Calculations on Hf0.25Zr0.75O2 (polar orthorhombic Pca2₁) doped with Ba on 3.12% of the cation sublattice and charge-balanced by vacancies on 1.56% of O sites (stress-free, one quasi-random Zr24Hf7BaO63 cell) with r2SCAN+rVV10 yield an effective coordination number of Ba of 7.0, a mean bond length of Ba of 2.601 Å, an effective coordination number of Zr of 6.6, a mean bond length of Zr of 2.143 Å, an effective coordination number of Hf of 6.7 and a mean bond length of Hf of 2.132 Å. Calculations on Ba/Nb co-doped orthorhombic Pbcn Hf0.5Zr0.5O2 with 6.25% Ba and 12.5% Nb on the cation sites (stress-free, one quasi-random Hf13Zr13Nb4Ba2O64 cell) with r2SCAN+rVV10 yield an effective coordination number of Ba of 7.1, a mean bond length of Ba of 2.572 Å, an effective coordination number of O of 2.7 and a mean bond length of O of 2.076 Å. Calculations on barium and tungsten co-doped ZrO2, antipolar orthorhombic phase (Pbca), at 3.12% and 3.12% of cation sites, respectively (stress-free, one quasi-random Zr30BaWO64 cell) with r2SCAN+rVV10 yield an effective coordination number of Ba of 7.1, a mean bond length of Ba of 2.510 Å, an effective coordination number of Zr of 6.7, a mean bond length of Zr of 2.150 Å, an effective coordination number of W of 6.5 and a mean bond length of W of 1.979 Å.